Relaxed structures from a DFT study of a free-standing (010) film of 6 cation layers cut from polar orthorhombic (Pca21) Hf0.5Zr0.5O2; polar axis c, Hf and Zr in alternate planes, 1×2 cell, bare

They can include metastable forms, forms that only their symmetry keeps from distorting, and reference structures, such as a clean host or a free molecule. Many lattices were held, and may come from another functional. Learned potentials proposed many of the starting structures, and made any amorphous part.

A film (12 Hf, 48 O and 12 Zr atoms), relaxed in r2SCAN+rVV10:
72
Lattice="5.0614 0 0 -0.0377 10.4961 0 0 0 28.7" pbc="T T F"
O 4.548 0.913 6.994
O 2.01 1.927 6.98
O 4.531 6.16 7.009
O 1.991 7.176 6.992
Zr 3.675 2.412 7.929
Zr 3.657 7.655 7.94
Hf 1.143 0.467 8.019
Hf 1.126 5.718 8.034
O 4.981 3.981 8.826
O 2.435 4.204 8.806
O 4.964 9.213 8.809
O 2.409 9.437 8.821
O 2.504 1.455 9.395
O 5.05 1.467 9.396
O 2.488 6.704 9.417
O 5.034 6.714 9.424
Hf 1.217 2.994 10.237
Zr 3.712 10.413 10.239
Zr 3.729 5.173 10.267
Hf 1.198 8.23 10.26
O 3.072 3.44 11.2
O 3.041 8.694 11.241
O 0.517 9.932 11.226
O 0.529 4.687 11.276
O 0.628 2.101 11.946
O 3.127 0.812 11.962
O 3.083 6.06 12.01
O 0.592 7.352 12.016
Hf 1.329 0.282 12.903
Zr 3.818 2.605 12.927
Hf 1.262 5.543 12.98
Zr 3.768 7.834 12.976
O 2.532 4.188 13.937
O 5.006 9.22 14.032
O 2.482 9.411 13.992
O -0.004 1.244 14.113
O 0.01 3.942 14.073
O 2.527 1.577 14.284
O 5.024 6.532 14.297
O 2.511 6.796 14.396
Hf 1.188 8.131 15.25
Hf 1.204 2.807 15.348
Zr 3.84 0.148 15.409
Zr 3.745 5.165 15.436
O 2.832 3.534 16.335
O 4.944 1.73 16.429
O 2.618 8.914 16.54
O 0.074 9.507 16.645
O 0.229 4.299 16.694
O 0.464 6.966 16.796
O 2.571 1.002 16.871
O 2.905 6.162 17.114
Zr 3.993 7.927 17.8
Zr 3.762 2.459 17.951
Hf 1.222 5.43 18.074
Hf 1.558 10.179 18.066
O 0.187 0.984 18.832
O 2.288 3.79 18.813
O 4.625 6.327 19.129
O 2.913 9.114 19.12
O 0.36 8.825 19.2
O 2.717 1.173 19.521
O 4.802 3.571 19.508
O 2.03 6.248 19.954
Hf 1.232 2.381 20.317
Zr 4.252 10.294 20.372
Zr 3.413 4.798 20.521
Hf 0.412 7.256 20.742
O 0.165 1.188 21.434
O 2.311 3.524 21.5
O 4.59 8.803 21.617
O 4.588 5.834 21.72

A film (12 Hf, 48 O and 12 Zr atoms), relaxed in r2SCAN+rVV10:
72
Lattice="5.0614 0 0 -0.0377 10.4961 0 0 0 28.7" pbc="T T F"
O 2.017 9.972 6.985
O 1.961 6.97 7.091
O 4.869 1.715 7.202
O 2.672 4.129 7.269
Zr 2.901 8.512 7.892
Hf 0.894 0.463 8.245
Zr 3.744 2.882 8.314
Hf 1.711 5.483 8.382
O 4.543 9.529 8.747
O 2.265 1.701 9.221
O 0.179 4.101 9.165
O 2.867 6.913 9.482
O 0.377 6.663 9.583
O 2.061 9.423 9.566
O 4.844 1.486 9.879
O 2.666 4.28 9.868
Zr 4.095 5.578 10.641
Zr 3.765 10.313 10.647
Hf 1.197 2.846 10.714
Hf 1.477 7.831 10.901
O 0.427 9.562 11.628
O 0.02 4.24 11.837
O 3.058 8.71 11.838
O 2.814 0.875 12.086
O 2.602 6.226 12.05
O 0.139 6.819 12.167
O 0.341 1.711 12.328
O 2.385 3.5 12.257
Hf 1.244 0.125 13.296
Zr 3.766 2.472 13.315
Hf 1.306 5.117 13.294
Zr 3.752 7.634 13.446
O 0.006 8.978 14.321
O 0.045 3.695 14.408
O 2.493 9.248 14.369
O 2.544 1.345 14.641
O 2.547 4.046 14.575
O 0.01 6.348 14.695
O 2.489 6.555 14.656
O 0.039 1.096 14.758
Hf 1.258 7.94 15.708
Zr 3.794 10.239 15.721
Hf 1.31 2.679 15.758
Zr 3.879 4.997 15.805
O 3.118 8.373 16.644
O 3.16 3.125 16.727
O 0.577 9.672 16.705
O 0.616 4.417 16.758
O 0.543 7.027 17.418
O 3.087 0.533 17.453
O 0.585 1.792 17.468
O 3.062 5.794 17.49
Hf 1.242 0.094 18.437
Zr 3.764 2.275 18.444
Zr 3.74 7.535 18.418
Hf 1.224 5.351 18.47
O -0.002 3.82 19.302
O 2.515 3.808 19.298
O -0.021 9.065 19.274
O 2.497 9.054 19.267
O 5.016 1.066 19.889
O 2.461 1.291 19.87
O 4.984 6.333 19.868
O 2.44 6.554 19.882
Hf 1.154 2.814 20.673
Hf 1.133 8.071 20.66
Zr 3.668 10.007 20.749
Zr 3.685 4.759 20.77
O 4.561 3.263 21.702
O 2.02 4.274 21.715
O 4.541 8.514 21.688
O 2.001 9.528 21.695
